According to DFT-HSE06, substitutional Ag (Ag_Ge) in diamond-cubic germanium (at the measured lattice, charge -2, spin 1/2, about Cs symmetry, nucleus: Ge with 3 Ge at 2.41 to 2.45 Å and 1 Ag at 2.43 Å, 3.95 Å from the atom with the most spin, mean of 2 alike) (remark: probably depends on the cell's size; sensitive to the k-mesh; the isotropic part lacks core polarization) has an a_iso(⁷³Ge) of -21.3 MHz and a b(⁷³Ge) (hyperfine tensor with A∥ = a + 2b) of -2.77 MHz.